{"compound": "(0001)-oriented tin(IV) oxide surface", "space_group": "P3₁21", "system": "t_film = 6.4 Å", "method": "HSE06@PBE", "calculated smallest direct gap [eV]": 2.951, "measured": "bulk SnO2 (P42/mnm): band gap = 3.47 eV (298 K)"}
{"compound": "GeBi2Te4", "space_group": "R-3m", "system": "sheet, 1 layer", "method": "rev-vdW-DF2", "electron affinity [eV]": 4.36}
{"compound": "BaSr₃", "space_group": "Fm3̄m", "method": "DFT (PBE)", "volume [Å³/atom]": 59.3}
{"compound": "(112̄0)-oriented TiNbAlC surface", "space_group": "P6̄m2", "system": "t_film = 7.7 Å", "method": "DFT (PBE)", "mean distance to the nearest neighbour [Å]": 2.257, "distance between the film's outermost nuclei [Å]": 6.120, "shortest distance between two atoms [Å]": 2.034}
{"compound": "(101̄0)-oriented Hf₂TiC₃ surface", "space_group": "P3̄m1", "system": "t_film = 11.2 Å", "method": "DFT (r2SCAN)", "density of states within about 0.2 eV of the Fermi level [states/eV per atom]": 0.424}
{"compound": "BaSrHf₂O₆", "space_group": "I4̄2m", "method": "SevenNet-0 (machine-learned potential)", "formation energy [eV/atom]": -3.41}
{"compound": "Ge₄Se₃Te", "space_group": "Cmc2₁", "system": "two-dimensional structure, layer count 1", "method": "LAK", "remark": "doubtful", "electron affinity [eV]": 3.19}
{"compound": "(112̄0)-oriented Hg₂Zn₂S₃Se surface", "space_group": "P3m1", "system": "t_film = 8.2 Å", "method": "DFT (PBE)", "ionization energy [eV]": 5.84}
{"compound": "SrCaTi2O6", "space_group": "I-42m", "method": "rigid-ion Morse (force field)", "volume [Å³/atom]": 11.7}
{"compound": "(101̄0)-oriented NiAs-type nickel monoantimonide surface", "system": "t_film = 3.4 Å", "method": "DFT (PBE)", "work function [eV]": 4.86}
{"compound": "CaRhO₃", "space_group": "Cmcm", "system": "N replacing O (4-fold site), doped with 16.7% nitrogen", "method": "DFT (PBEsol)", "density of states within about 0.4 eV of the Fermi level [states/eV per atom]": 0.352, "net spin moment of the cell [μB]": 0.000, "largest spin moment on one atom [μB]": 0.000}
{"compound": "GaAl₄As₅", "space_group": "Imm2", "system": "neutral Al monovacancy (site 1 of 2), 30-atom supercell", "method": "DFT (PBE)", "calculated widest gap near the Fermi level [eV]": 0.974, "calculated gap between filled and empty levels [eV]": 0.000}
{"compound": "(0 0 1)-oriented HfNi₄As₂ surface", "space_group": "P4₂/mnm", "system": "t_film = 9.4 Å", "method": "r²SCAN+rVV10", "calculated band gap [eV]": 0.00}
{"compound": "(0 0 1)-oriented PdAuSn₆Bi₂ surface", "space_group": "P2", "system": "t_film = 11.7 Å", "method": "DFT (r2SCAN)", "remark": "doubtful: it includes the strain energy of another functional's geometry", "surface energy [J/m2]": 0.38}
{"compound": "YSc₂InN₄", "space_group": "I4̄m2", "method": "DFT (PBEsol)", "volume [Å³/atom]": 12.3}
{"compound": "Pb₂SeTe", "space_group": "P1̄", "system": "P replacing Se, 1 in every 8 substituted", "method": "DFT (r2SCAN)", "remark": "doubtful: the cells may differ in a second way, such as a distortion that only some of them made, so their differences needn't come from the stated change", "lattice constant a [Å]": 4.485, "lattice constant b [Å]": 7.749, "lattice constant c [Å]": 7.745, "change in volume per atom [%]": -0.946}